Compound, Space group, Method, Remark, Debye temperature ΘD from the average sound velocity [K]
Sc8TaSbS4, Amm2, PET-MAD-S 1.6 (machine-learned potential), -, 373.4
InGa2BAs4, Cm, GGA-PBEsol, -, 329.8
CoAgAl2, Cmme, EAM (force field), doubtful: it relaxed to a cell whose proportions differ from the given one's by over 8%, 371.7
NiCoRuSi2, Pmma, MACE-MPA-0 (machine-learned potential), -, 468.9
Nb2Au12ZnNi, I4/mmm, PET-OMat-S (machine-learned potential), -, 143.5
cubic Zn3CuO4, Pm-3m, GGA-PBEsol, -, 476.3
NaMg2InSe4, I-42m, GGA-PBEsol, -, 186.5
orthorhombic Ag2SiSSe2, Cmc2_1, PET-OMAD-S (machine-learned potential), -, 204.2
monoclinic Cs2CaZn2SeS3, Cm, HSE, -, 222.0
rhombohedral CdSnO3, R3c, GGA-PBEsol, -, 446.0
orthorhombic HfPdGe, Pnma, PET-OMat-S+D3(BJ) (machine-learned potential), -, 330.9
orthorhombic CdZn4Se4Te, Imm2, GGA-PBEsol, -, 238.2
orthorhombic Ba2AuSe, Pmmn, GGA-PBEsol, -, 155.8
monoclinic Sc4N2O3, C2/m, MACE-MPA-0+D3(BJ) (machine-learned potential), -, 674.0
Ba6Mg2In, Fmmm, GGA-PBEsol, -, 140.4
monoclinic Zr6C3N2, C2/m, GGA-PBEsol, -, 641.4